First-principles data

| formula | symmetry | system | method | remark | result |
|---|---|---|---|---|---|
| hexagonal protactinium nitride | P63/mmc | - | MACE-MPA-0 (machine-learned potential) | - | θD from elastic constants 260.4 K |
| hexagonal indium nitride | P-6m2 | - | MS2 | doubtful: it includes the strain energy of another functional's geometry | energy relative to wurtzite 515.5 meV per atom |
| trigonal Zn2CdMg3Se6 | P3m1 | sheared by +1.12% between the [1-100] and [0001] axes | HSE06@PBE | - | theoretical smallest valence-to-conduction band gap at the same k-point 2.051 eV |
| monoclinic ordered GeS0.5Te0.5 | Cm | biaxial ε∥ = -2%, (100) plane | GW (G₀W₀@PBE) | - | theoretical Eg 0.28 eV |
| RuCoVSi6 | P3m1 | - | DFT (PBE) | - | V/N 14.4 Å³/atom |
| spinel cadmium chromium sulfide | - | biaxial ε∥ = -0.5%, (001) plane | PET-OMat-S (machine-learned potential) | - | frequency of the lowest Γ-point optical mode (negative values denote imaginary frequencies) 86.75 cm^-1 |
| tetragonal Zr2CN | P4/mmm | ε_[100] = +2.25%, uniaxial | DFT-LDA | without LO-TO splitting | highest phonon wavenumber at q = 0 (without LO–TO splitting) 539 cm^-1 |
| orthorhombic Ta2GeTe | Imm2 | biaxial ε∥ = -3%, (010) plane | CHGNet 0.3.0 (machine-learned potential) | doubtful: it relaxed to a cell whose proportions differ from the given one's by over 8% | E(ε) − E(0) 9.041 meV per atom; average in-plane normal stress (+ tensile, − compressive) -2.003 GPa |